Simulation summary

r²SCAN with half a core hole predicts that an O atom (neighbours Ga at 1.84 Å (which has 3 O), Zn at 1.94 Å (4 O), Zn at 1.95 Å (4 O), Zn at 2.36 Å (5 O); 3.33 Å from the defect) at an O vacancy (charge 0; the missing O was bonded to 2 Ga and 3 Zn; nearest metals Zn at 1.7 Å, Ga at 1.7 Å, Ga at 2.3 Å, Zn at 2.4 Å and Zn at 2.5 Å) in amorphous InGaZnO4 of low density (5.53 g/cm³) (1 eV broadening, energy scale calibrated to ZnO's measured peak) (remark: such values missed their lab check; a learned potential made the glass) has a X-ray absorption onset E_onset at the O K edge (0.25 Mb criterion) of 531.60 eV, an O K-edge XAS intensity-weighted average energy (IWAE, 528–548 eV) of 539.14 eV, a location of the 1st of 3 maxima in the O K-edge absorption cross-section of 535.4 eV, an O K-edge NEXAFS peak energy (2nd peak out of 3) of 538.6 eV and an O K-edge XAS peak energy E_peak (3rd of 3) of 547.2 eV.